Compound, Symmetry, Case, Method, Remark, top zone-centre optical mode [1/cm]
MoPt2-type WPt₂, -, "+3% biaxial strain in the (001) plane, other dimensions held", DFT (r2SCAN), without LO-TO splitting, 176
Se4 Te2 Zr3, P3̄m1, -, r2SCAN+D3(BJ), without LO-TO splitting, 254
Cd1 In2 Ti2 Zr1, I4/mmm, -, PET-OMat-S (machine-learned potential), without LO-TO splitting, 231
Hf3S2Se3Te, P3m1, -2.4% biaxial strain in the (0001) plane, rVV10, without LO-TO splitting, 302